Computed values

r²SCAN predicts that tetragonal Cu2H2Pd (I4/mmm, tetragonal) has an enthalpy of formation of 0.1 eV/atom.